Simulation summary

compound & symmetry & method & result \\
\hline
CsH$_3$PO$_3$F & P2$_1$/c & r2SCAN+rVV10 & bulk modulus 22 GPa \\
ScInS$_3$ & Cmc2$_1$ & HSE06 hybrid DFT & calculated lowest direct bandgap 2.78 eV; calculated band-gap energy (incl. SOC) 2.67 eV \\